First-principles data

* 2H-WSe2 (P63/mmc), +3% shear strain between [1-100] and [0001]: GW (G0W0@PBE) calculated electronic band gap 1.28 eV [experiment: unstrained WSe2 (2H, P63/mmc): band gap = 1.2 eV (bulk, indirect)]